[HSE06 on r2SCAN geometries] amorphous InGaZnO4 quenched at 3 K/ps, O atom (bonded to 1 In, 1 Ga and 2 Zn; 3.25 Å from the defect) at an O vacancy (charge +2; the missing O was bonded to 2 In, 1 Ga and 1 Zn; nearest metals In at 2.3 Å, Zn at 2.4 Å, In at 2.4 Å, Ga at 2.7 Å and Zn at 3.2 Å) (remark: such values missed their lab check; a learned potential made the glass): ¹⁷O quadrupole coupling C_Q (eQV_zz/h) = 1.31 MHz